First-principles data

1. InAl3P2As2 in R3m: vdW-DF-cx (remark: doubtful: it includes the strain energy of another functional's geometry) formation energy -0.42 eV/atom
2. Nb2TiCN2 in I4/mmm: r2SCAN meta-GGA formation energy -1.21 eV/atom
3. tin platinum oxide SnPtO4 in I41md: r2SCAN meta-GGA formation energy -1.23 eV/atom
4. ZrTiZn4Al10 in P-1: r2SCAN meta-GGA formation energy -0.17 eV/atom
5. intermetallic Ta2IrAl3 in P63/mmc: DFT (PBEsol) formation energy -0.57 eV/atom
6. tin mercury sulfide Sn2HgS3 in I4/mmm: HSE06 hybrid DFT (remark: doubtful: it includes the strain energy of another functional's geometry) formation energy -0.24 eV/atom
7. Al2Ta4CN in P-3m1: r2SCAN meta-GGA formation energy -0.68 eV/atom
8. Ca8PN4 in F-43m: PET-OMat-S (machine-learned potential) formation energy -0.82 eV/atom